DFT results

Task: estimate the DFT-r2SCAN result for an O atom (bonded to 2 In and 2 Zn; 3.78 Å from the defect) at interstitial H (charge +1; as a hydroxyl; nearest metals Ga at 2.4 Å, In at 2.6 Å, Zn at 3.2 Å, Zn at 3.4 Å and Ga at 3.8 Å) in reduced-density amorphous InGaZnO4 (ρ = 5.24 g cm⁻³) (remark: not checked against measurements; a learned potential made the glass; the structure isn't a minimum in HSE06; without the cell's charged background, about 0.2 eV higher per unit of positive charge; with the core hole its sign may differ).
Answer: O 1s BE shift (initial state only) vs. mean O BE of the defect-free film -0.27 eV and O 1s BE shift (initial state only, same atom, defective minus pristine) -0.06 eV